Computed values

## ThCu$_2$P$_2$ [P$\bar{3}$m1], evaluated at temperature T = 600 K
DFT-r2SCAN results
frequency below which phonons contribute 50% of κ$_L$: 63 cm-1
frequency below which phonons contribute 90% of κ$_L$: 103 cm-1

## Ba$_3$Ge$_6$O$_{12}$N$_2$ [P$\bar{3}$], evaluated at temperature T = 300 K
DFT-r2SCAN results
frequency below which phonons contribute 50% of κ$_L$: 41 cm-1
frequency below which phonons contribute 90% of κ$_L$: 231 cm-1

## MgAl$_2$ [I4$_1$/amd]
DFT-r2SCAN results
electrical resistivity at 300 K: 5.8 μΩ cm

## dipotassium yttrium pentafluoride [Pnma]
DFT-r2SCAN results
highest longitudinal-optic (LO) polar mode frequency: 465 cm-1

## Sb2TeSe2 [R-3m]
r2SCAN+rVV10 results
pressure derivative of the highest mode frequency: 2.7 cm-1/GPa
mode gamma of the highest-energy phonon: 0.44
lowest mode Grüneisen parameter γ$_i$, excluding modes below 50 cm-1: 0.24
B$_0$: 31 GPa

## BaAg$_4$Te$_3$ [P4/mmm]
r2SCAN+rVV10 results
volume per atom: 27.1 Å³ per atom

## Zn$_8$Se$_7$S [F$\bar{4}$3m], hole-type charge carriers
HSE06 + spin-orbit coupling results
maximum power factor per unit relaxation time (PF/τ) for Seebeck magnitudes ≥ 100 μV/K at 300 K: 6.8 ×10¹⁰ W/(m K² s)
maximum power factor per unit relaxation time (PF/τ) for Seebeck magnitudes ≥ 100 μV/K at 600 K: 24 ×10¹⁰ W/(m K² s)

## Ag$_2$InAlO$_4$ [P$\bar{3}$m1]
DFT-r2SCAN results
average on-site harmonic force constant for silver: 134 N/m
average on-site harmonic force constant for indium: 350 N/m
average on-site harmonic force constant for aluminum: 207 N/m
average on-site harmonic force constant for oxygen: 212 N/m